{"formula": "bare (0001) face of cobalt", "case": "reaction HfCl4 → HfCl3* + Cl* at a full inhibitor layer of butanethiol (bound by BuSH → C4H9S* + ½ H2; 6.1 per nm²), less one molecule per cell,, 1.47 nm² surface unit cell", "xc": "optB88-vdW//r²SCAN+rVV10", "remark": "not checked against measurements; from a constrained structure, not a true saddle; the top may be a constrained point on the way into the layer", "E_TS − E(separated reactants) [eV]": 0.46, "shift of the transition-state energy by the inhibitor, inhibited less uninhibited surface, each at its best site [eV]": 2.21}
{"formula": "amorphous Si₃N₄, surface groups: 4.3 NH₂/nm² + 4.3 NH/nm²", "case": "reaction N-H* + Hf(NO3)4 → N-Hf(NO3)3* + HNO3 at a full inhibitor layer of acetylacetone (enol) (bound by Hacac + NH2* → C5H7O2* + NH3; 3.4 per nm²), 1.16 nm² surface unit cell", "xc": "r²SCAN+rVV10", "remark": "not checked against measurements; from a constrained structure, not a true saddle; its edge-sharing tetrahedra may be unusually reactive; one patch of a glass that a learned potential made; the slab has a lower form", "E_TS − E(separated reactants) [eV]": 3.45, "activation energy from the adsorbed state [eV]": 5.11, "shift of the transition-state energy by the inhibitor, inhibited less uninhibited surface, each at its best site [eV]": 4.23}
{"formula": "bare (110) face of tungsten", "case": "reaction HfCl4 → HfCl3* + Cl* at a full inhibitor layer of butyltrihydroxysilane (bound by Si(nBu)(OH)3 → SiC4H11O3* + ½ H2; 5.4 per nm²), less one molecule per cell,, 1.48 nm² surface unit cell", "xc": "rev-vdW-DF2//r²SCAN+rVV10", "remark": "not checked against measurements; the inhibitors move aside, over an unknown barrier; the reference layer relaxed to a lower form; the top may be a constrained point on the way into the layer", "E_TS − E(separated reactants) [eV]": 1.98, "shift of the transition-state energy by the inhibitor, inhibited less uninhibited surface, each at its best site [eV]": 4.60}
{"formula": "bare (0001) face of ruthenium", "case": "reaction Ru(EtCp)2 → C14H17Ru* + H* (by C-H scission; Ru(EtCp)2 = bis(ethylcyclopentadienyl)ruthenium) at a full inhibitor layer of 3-hexyne (bound by hexyne → C6H9* + ½ H2; 3.2 per nm²), less one molecule per cell,, 1.57 nm² surface unit cell", "xc": "rev-vdW-DF2//r²SCAN+rVV10", "remark": "not checked against measurements", "E_TS − E(separated reactants) [eV]": 0.42, "activation energy from the adsorbed state [eV]": 1.08, "shift of the transition-state energy by the inhibitor, inhibited less uninhibited surface, each at its best site [eV]": 2.25, "reaction energy before product desorption, relative to the separated reactants [eV]": -0.18}
{"formula": "bare (111) face of platinum", "case": "reaction [C5H14NSi]* + Hf(NMe2)4 → NMe2* + [C5H14NSi]Hf(NMe2)3* (Hf(NMe2)4 = tetrakis(dimethylamido)hafnium) at a full inhibitor layer of (dimethylamino)trimethylsilane (bound by SiMe3(NMe2) → SiC5H14N* + ½ H2; 1.8 per nm²), 1.67 nm² surface unit cell", "xc": "optB88-vdW//r²SCAN+rVV10", "remark": "not checked against measurements", "E_TS − E(separated reactants) [eV]": 0.75, "activation energy from the adsorbed state [eV]": 1.70, "reaction energy before product desorption, relative to the separated reactants [eV]": 0.15}
{"formula": "amorphous SiO₂ surface with an OH density of 4.1 nm⁻²", "case": "reaction [C5H13O2Si]* + Mo(CO)6 → [C5H13O2Si]Mo(CO)5* + CO at a full inhibitor layer of trimethoxy(propyl)silane (bound by Si(nPr)(OMe)3 + H* → SiC5H13O2* + CH4O; 2.8 per nm²), less one molecule per cell,, 1.45 nm² surface unit cell", "xc": "rev-vdW-DF2//r²SCAN+rVV10", "remark": "not checked against measurements; one patch of a glass that a learned potential made; the slab has a lower form", "E_TS − E(separated reactants) [eV]": 0.99, "activation energy from the adsorbed state [eV]": 1.55, "reaction energy before product desorption, relative to the separated reactants [eV]": 0.55, "reaction energy including product desorption, relative to the separated reactants [eV]": 0.70}
{"formula": "amorphous HfO2 with 6.7 OH per nm²", "case": "reaction O-H* + Hf(OtBu)4 → O-Hf(OtBu)3* + tBuOH (Hf(OtBu)4 = tetrakis(tert-butoxo)hafnium) at a full inhibitor layer of butylphosphonic acid (bound by BuPO3H2 + OH* → PC4H10O3* + H2O; 3.3 per nm²), 1.19 nm² cell", "xc": "rev-vdW-DF2//r²SCAN+rVV10", "remark": "not checked against measurements; from a constrained structure, not a true saddle; one patch of a glass that a learned potential made; other bonds change too", "E_TS − E(separated reactants) [eV]": 6.48, "shift of the transition-state energy by the inhibitor, inhibited less uninhibited surface, each at its best site [eV]": 7.99}
{"formula": "PSG with a 1:8 P:Si atomic ratio (modeled as Si₃₂P₄O₇₄)", "case": "reaction Si-O + HCl → Si-Cl + H-O of one molecule with one Si-O bond, minimum over the sampled bonds of this type", "xc": "r²SCAN on r²SCAN+rVV10 geometries", "remark": "barely checked against measurements; the glass is a bond-switching model; probably about 0.2 eV too low, to judge by coupled cluster on molecules", "ΔE‡ (relative to the separated gas molecule and glass) [eV]": 0.85}
{"formula": "amorphous Al₂O₃ surface with an OH density of 7.2 nm⁻²", "case": "reaction BuCCH → C6H9* + H* (by C-H scission; BuCCH = 1-hexyne), 1.11 nm² surface unit cell", "xc": "rev-vdW-DF2//r²SCAN+rVV10", "remark": "r2SCAN+rVV10 missed its lab check on barriers; a lower path may exist; one patch of a glass that a learned potential made; the slab has a lower form", "E_TS − E(separated reactants) [eV]": 0.51}
{"formula": "bare TiN(100) slab", "case": "reaction RuO4 → RuO3* + O* at a full inhibitor layer of pyridine (bound by pyridine → C5H4N* + ½ H2; 4.5 per nm²), 1.78 nm² surface unit cell", "xc": "rev-vdW-DF2//r²SCAN+rVV10", "remark": "not checked against measurements; from a constrained structure, not a true saddle; its electronic state is in doubt", "E_TS − E(separated reactants) [eV]": -3.41, "shift of the transition-state energy by the inhibitor, inhibited less uninhibited surface, each at its best site [eV]": 2.20}
{"formula": "hydroxylated (-111) surface of monoclinic ZrO₂, with 4.5 bridging OH groups per nm²", "case": "reaction MoCp2H2 → MoH(C5H5)2* + H* (MoCp2H2 = bis(cyclopentadienyl)dihydridomolybdenum), 1.33 nm² surface unit cell", "xc": "rev-vdW-DF2//r²SCAN+rVV10", "remark": "r2SCAN+rVV10 missed its lab check on barriers", "E_TS − E(separated reactants) [eV]": 1.43}
{"formula": "bare (110) face of molybdenum", "case": "reaction [C5H7O2]* + MoOF4 → F* + [C5H7O2]MoOF3* at a full inhibitor layer of acetylacetone (enol) (bound by Hacac → C5H7O2* + ½ H2; 3.3 per nm²), 1.54 nm² surface unit cell", "xc": "rev-vdW-DF2//r²SCAN+rVV10", "remark": "not checked against measurements; from a constrained structure, not a true saddle", "E_TS − E(separated reactants) [eV]": 0.17}